Simulation summary

Crystal	System	Functional	Remark	Segregation energy relative to the equivalent site in bulk Al₃Sc (negative if bound), most stable site [eV]
Cl substituting for Al at the Σ5 (210)[001] symmetric tilt grain boundary in L12 Al3Sc	0.89 solute atoms per nm²	PBEsol	not checked against measurements	-1.29